Computed values

monoclinic CdHg2S3 in Cc was studied in r2SCAN, where its theoretical smallest direct gap equals 0.348 eV.